According to Boltzmann equation in r2SCAN, the strontium bismuth oxide Sr5Bi2O2 (No. 123) has a share of the lattice thermal conductivity that is tunnelling between modes at 300 K by the Boltzmann equation in r2SCAN of 7.69 %, a ratio of the best direction's lattice thermal conductivity to the worst's at 300 K by the Boltzmann equation in r2SCAN of 1.18, a lattice thermal conductivity in its worst direction at 300 K by the Boltzmann equation in r2SCAN of 1.93 W/(m K), a mean width of the phonons, as a share of their frequency, at 300 K by the Boltzmann equation in r2SCAN of 4.80 % and a mean lattice thermal conductivity at 300 K by the Boltzmann equation in r2SCAN of 2.16 W/(m K).

According to DFT (r2SCAN), TiNbCu (P4/nmm) has a mean ε2 of the transitions between bands from 800 to 2500 nm of 38.3, a mean absorption of a small sphere in water from 700 to 1350 nm of 3.8 μm² per μm³ and a mean absorption of a small sphere in water from 400 to 700 nm of 12.7 μm² per μm³.